Simulation summary

Compound, Space group, Method, Result
Bi2Mg2Pd, Ibam, DFT-r2SCAN, real permittivity ε′ at 633 nm -1.9; ε2 at 633 nm 6.5
ScAuZn3, Imm2, DFT-r2SCAN, EFG tensor eigenvalue Vzz for Sc -2.90 ×10²¹ V/m²; (Vxx − Vyy)/Vzz at the Sc site 0.45; Sc quadrupolar coupling constant CQ (absolute value) 15.4 MHz; highest nuclear quadrupole resonance frequency of scandium 3.24 MHz